Calculated properties

| formula | case | method | remark | result |
|---|---|---|---|---|
| clean (0001) surface of ruthenium | C atom (bonded to H, 2 C and Hf; C-C 1.40 to 1.43 Å, C-Hf 2.50 Å; one of 3 alike) of intact adsorbed Hf(MeCp)2Me(OMe), adsorbed at an areal density of 0.63/nm² | r²SCAN on r²SCAN+rVV10 geometries | partly dissociated, with a bond stretched by over 18%; at best metastable, as a reacted form is lower | initial-state Bader charge of C (no core hole) -0.14 e; Q_Bader of C (final state, incl. core-hole charge) -1.29 e; change in adsorbate Bader electron population from the ground state to the core-hole state (overestimates electron transfer) 0.73; range of initial-state C 1s core-level shifts among like atoms (max − min) 0.12 eV |
| hydroxylated monoclinic HfO2(-111), with 2.3 terminal OH, 2.3 bridging OH and 2.3 H2O per nm² | C atom (bonded to 2 H, N and C; one of 4 alike) of intact adsorbed Hf(NEtMe)4, coverage 0.76 per nm² | r²SCAN on r²SCAN+rVV10 geometries | at best metastable, as a reacted form is lower; a bond of the surface opens | initial-state Bader charge of C (no core hole) 0.39 e; Q_Bader of C (final state, incl. core-hole charge) -0.74 e; change in adsorbate Bader electron population from the ground state to the core-hole state (overestimates electron transfer) 0.08; range of initial-state C 1s core-level shifts among like atoms (max − min) 0.43 eV |
| clean amorphous Al2O3 | C atom (in CH3; bonded to 3 H, and to Al of the surface) of reacted GaMe3 (split into C2H6Ga (on O) and CH3 (on Al)), adsorbed at an areal density of 0.90/nm² | r²SCAN on r²SCAN+rVV10 geometries | one small patch, and a learned potential made the glass; other products may be lower | initial-state Bader charge of C (no core hole) -0.67 e; Q_Bader of C (final state, incl. core-hole charge) -1.35 e; change in adsorbate Bader electron population from the ground state to the core-hole state (overestimates electron transfer) 0.18 |
| β-Si3N4(0001) with 6.0 NH2 and 6.0 NH per nm² | C atom (in C4H12N2Si; bonded to 3 H and N; one of 4 alike) of the adsorbed product of the step N-SiH(NMe2)2* + H → N-Si(NMe2)2* + H2 (earlier: SiH(NMe2)3 binds at N-H and loses NMe2 as HNMe2), coverage 0.67 per nm² | r²SCAN on r²SCAN+rVV10 geometries | the product may have lower forms | initial-state Bader charge of C (no core hole) 0.40 e; Q_Bader of C (final state, incl. core-hole charge) -0.75 e; change in adsorbate Bader electron population from the ground state to the core-hole state (overestimates electron transfer) 0.10; range of initial-state C 1s core-level shifts among like atoms (max − min) 0.22 eV |
| α-cristobalite SiO2 (101) with silanol number αOH = 4.9 nm⁻² (single silanols) | C atom (in C3H9O4Si; bonded to 3 H and O; one of 2 alike) of the adsorbed product of the step O-SiMe2(OMe)* + O3 → O-SiMe(OMe)(OOOMe)* (earlier: SiMe2(OMe)2 binds at O-H and loses OMe as MeOH), adsorbed at an areal density of 0.61/nm² | r²SCAN on r²SCAN+rVV10 geometries | the product may have lower forms | initial-state Bader charge of C (no core hole) 0.40 e; Q_Bader of C (final state, incl. core-hole charge) -0.61 e; change in adsorbate Bader electron population from the ground state to the core-hole state (overestimates electron transfer) 0.05; range of initial-state C 1s core-level shifts among like atoms (max − min) 0.22 eV |